Calculated properties

formula & symmetry & theory & remark & result \\
\hline
copper zinc tin sulphide (Cu$_{2}$ZnSnS$_{4}$) & I$\bar{4}$2m, No. 121 & GW (G₀W₀@r²SCAN) & - & theoretical band gap E$_{g}$ 0.99 eV \\
Pd$_{5}$HgP & P4/mmm, No. 123 & r2SCAN meta-GGA & - & V$_{zz}$ at the Hg nucleus 0.72 ×10²¹ V/m²; (V$_{xx}$ − V$_{yy}$)/V$_{zz}$ at the Hg site 0.00; magnitude of C$_{Q}$(Hg) 6.77 MHz; highest NQR transition frequency for Hg 3.38 MHz \\
Ba$_{6}$IrF & R$\bar{3}$, No. 148 & r2SCAN meta-GGA & - & V$_{zz}$ at the Ba nucleus -3.81 ×10²¹ V/m²; (V$_{xx}$ − V$_{yy}$)/V$_{zz}$ at the Ba site 0.64; magnitude of C$_{Q}$(Ba) 21.7 MHz; highest NQR transition frequency for Ba 11.6 MHz; V$_{zz}$ at the Ir nucleus -0.23 ×10²¹ V/m²; (V$_{xx}$ − V$_{yy}$)/V$_{zz}$ at the Ir site 0.00 \\
Pd8Ag & I4/mmm & r2SCAN meta-GGA & - & T$_{ord}$ (mean field) 171 K; Θ$_{CW}$ 171 K \\
Ba$_{2}$SnSe$_{2}$S$_{2}$ & P2$_{1}$/m, No. 11 & r²SCAN with spin–orbit coupling & - & undoped Seebeck coefficient at 900 K -143 μV/K \\
In0.1875Al0.8125N/In0.0625Al0.5Ga0.4375N on GaN(0001) & - & HSE06 with spin–orbit coupling & this method failed a lab check: barrier for holes & E$_{v}$(first layer) - E$_{v}$(second layer) -0.139 eV \\
VPd$_{2}$ & Immm, No. 71 & r2SCAN meta-GGA & - & antiferromagnetic-to-paramagnetic transition temperature 354 K; minimum spin-wave velocity 45 km s⁻¹ \\
KLaHg$_{2}$Cl$_{8}$ & P$\bar{1}$, No. 2 & r²SCAN+rVV10 & - & V$_{zz}$ at the Hg nucleus -41.0 ×10²¹ V/m²; (V$_{xx}$ − V$_{yy}$)/V$_{zz}$ at the Hg site 0.54; magnitude of C$_{Q}$(Hg) 383 MHz; highest NQR transition frequency for Hg 201 MHz \\